V3CoO9 [C2/c] was studied in r2SCAN+U, where its heat of formation equals -2.05 eV atom⁻¹.